Calculated properties

Formula  Symmetry  System  Theory  Remark  Result
trigonal PtPd₂  P3̄m1  -  SCAN  -  density of states N(E) averaged over approximately EF ± 0.2 eV 1.805 states/eV per atom; Fermi velocity averaged over the Fermi surface 3.190 10⁵ m/s
orthorhombic Cu₅Ga  Cmmm  -  HSEsol  -  density of states N(E) averaged over approximately EF ± 0.2 eV 0.225 states/eV per atom
Nb3Au  Pm-3n  +3% biaxial strain in the (111) plane, other dimensions held  hybrid DFT (HSE06)  -  density of states N(E) averaged over approximately EF ± 0.2 eV 1.256 states/eV per atom; strain energy Es 37.96 meV atom⁻¹; ⟨σ∥⟩ (tension positive) 10.97 GPa
tetragonal SrSc₂In₃  P4/mmm  -  hybrid DFT (HSE06)  -  density of states N(E) averaged over approximately EF ± 0.2 eV 0.497 states/eV per atom
tetragonal LaZr₂Ga₂  I4/mmm  -  WC  -  density of states N(E) averaged over approximately EF ± 0.2 eV 1.227 states/eV per atom
tetragonal Ba₃CoN₂O  P4/mmm  -  DFT (PBEsol)  -  density of states N(E) averaged over approximately EF ± 0.2 eV 0.421 states/eV per atom; spin polarization P close to the Fermi level 72.58 %; max. atomic spin moment ms 0.765 μ_B
tetragonal Ta₃W₂Co  P4/mmm  on the lattice of Ta3W2Mo  DFT (r2SCAN)  -  density of states N(E) averaged over approximately EF ± 0.2 eV 0.771 states/eV per atom
cubic iron monosilicide (FeSi)  Pm3̄m  -  r2SCAN+SOC  -  density of states N(E) averaged over approximately EF ± 0.2 eV 0.296 states/eV per atom
CuAl5  P-3m1  on the lattice of AgAl5  HSE12s  -  density of states N(E) averaged over approximately EF ± 0.2 eV 0.365 states/eV per atom
hexagonal ReRh₃  P6₃/mmc  -  MVS  -  density of states N(E) averaged over approximately EF ± 0.2 eV 1.115 states/eV per atom
trigonal AuGeAs  P3m1  -  DFT (PBEsol)  -  density of states N(E) averaged over approximately EF ± 0.2 eV 0.432 states/eV per atom; Fermi velocity averaged over the Fermi surface 10.12 10⁵ m/s
MoPtZn  P4mm  -  HISS+SOC  -  density of states N(E) averaged over approximately EF ± 0.2 eV 0.322 states/eV per atom
trigonal Y₃AsBi₂  P3̄m1  on the lattice of Y3PBi2  DFT (PBEsol)  -  density of states N(E) averaged over approximately EF ± 0.2 eV 0.203 states/eV per atom
HfZrB2  P4/mmm  -  DFT (PBEsol)  -  density of states N(E) averaged over approximately EF ± 0.2 eV 0.562 states/eV per atom; Fermi velocity averaged over the Fermi surface 6.542 10⁵ m/s
hexagonal NbPtSi  P6₃mc  on the lattice of HfPtSi  HSE12  -  density of states N(E) averaged over approximately EF ± 0.2 eV 0.696 states/eV per atom
trigonal LaZrZn₂Sb₂  P3̄m1  -  DFT (PBEsol)  -  density of states N(E) averaged over approximately EF ± 0.2 eV 0.604 states/eV per atom; modulus of rigidity (Hill average) 22.49 GPa; E_Hill 61.24 GPa; elastic modulus C11 116.9 GPa; elastic modulus C12 77.74 GPa; elastic modulus C13 68.05 GPa
cubic Cd₄LaY  F4̄3m  -  DFT (r2SCAN)  -  density of states N(E) averaged over approximately EF ± 0.2 eV 0.718 states/eV per atom; direction-averaged ωp 3.730 eV; direction-averaged ρλ 16.20 10⁻¹⁶ Ω m²
rhombohedral BaSrPtGa  R3m  -  WC  -  density of states N(E) averaged over approximately EF ± 0.2 eV 0.963 states/eV per atom; Fermi velocity averaged over the Fermi surface 2.998 10⁵ m/s
SrIrZn2  R3m  -  DFT (PBEsol)  -  density of states N(E) averaged over approximately EF ± 0.2 eV 0.482 states/eV per atom; Fermi velocity averaged over the Fermi surface 4.201 10⁵ m/s; modulus of rigidity (Hill average) 25.58 GPa; E_Hill 68.15 GPa; elastic modulus C11 147.3 GPa; elastic modulus C12 85.35 GPa
orthorhombic Sc₂NiBi  Amm2  -  DFT (LDA)  -  density of states N(E) averaged over approximately EF ± 0.2 eV 0.642 states/eV per atom; Fermi velocity averaged over the Fermi surface 2.741 10⁵ m/s
tetragonal MnCo₅Ni₂  I4/mmm  on the lattice of MnCo5Pt2  r2SCAN+rVV10  -  density of states N(E) averaged over approximately EF ± 0.2 eV 0.660 states/eV per atom; spin polarization P close to the Fermi level -53.33 %; max. atomic spin moment ms 3.701 μ_B
WO2  Fm-3m  -  mBEEF  -  density of states N(E) averaged over approximately EF ± 0.2 eV 1.532 states/eV per atom; Fermi velocity averaged over the Fermi surface 1.948 10⁵ m/s
HfAu5Al4  P4/mmm  on the lattice of HfIr5Al4  hybrid DFT (HSE06)  -  density of states N(E) averaged over approximately EF ± 0.2 eV 0.327 states/eV per atom
monoclinic In₄Sn  C2/m  +1.5% biaxial strain in the (001) plane  AM05  -  density of states N(E) averaged over approximately EF ± 0.2 eV 0.451 states/eV per atom; ⟨σ∥⟩ (tension positive) 1.267 GPa
cubic AuPbBi  F4̄3m  on the lattice of AuSnBi  PBEsol+SOC  -  density of states N(E) averaged over approximately EF ± 0.2 eV 0.371 states/eV per atom; Fermi velocity averaged over the Fermi surface 6.756 10⁵ m/s
orthorhombic Zr₅In  Cmmm  -  SOGGA11  doubtful: the average over energy may be far from the value at the Fermi level itself, and can even change the other way  density of states N(E) averaged over approximately EF ± 0.2 eV 1.221 states/eV per atom
orthorhombic SrCaCuGa  Amm2  -  AM05  -  density of states N(E) averaged over approximately EF ± 0.2 eV 0.811 states/eV per atom; Fermi velocity averaged over the Fermi surface 3.940 10⁵ m/s
monoclinic Nb₂Ta₃  C2/m  -  rSCAN  -  density of states N(E) averaged over approximately EF ± 0.2 eV 1.340 states/eV per atom
Hf3VN4  Pmmm  on the lattice of Hf3TiN4  BLYP  -  density of states N(E) averaged over approximately EF ± 0.2 eV 0.530 states/eV per atom; max. atomic spin moment ms 0.000 μ_B
tetragonal Ca₃Ag₂Ge  P4/mmm  -  r2SCAN+SOC  -  density of states N(E) averaged over approximately EF ± 0.2 eV 0.465 states/eV per atom
tetragonal LaY₂ZrO  P4/mmm  -  SCAN+rVV10  -  density of states N(E) averaged over approximately EF ± 0.2 eV 0.978 states/eV per atom
hexagonal ZrNbAs₂  P6₃mc  -  AM05  -  density of states N(E) averaged over approximately EF ± 0.2 eV 0.539 states/eV per atom